Task: estimate the PBEsol result for GeTe (space group R3m) (polar rhombohedral structure, in compression along [10-10], other stresses relaxed) (remark: not checked against measurements; the functionals may not fail in the same way; in r2SCAN an instability sets in before the peak).
Answer: ideal compressive strength (first peak of the true stress) 8.05 GPa and engineering compressive strain at the peak stress 22 %

Q: What does RPBE give for Ru (space group Fm-3m) (compressed along the [111] axis, cell otherwise free to relax) (remark: not checked against measurements; in r2SCAN an instability sets in before the peak)?
A: The ideal compressive strength (first peak of the true stress) is 88.1 GPa and the engineering compressive strain at the peak stress is 14 %.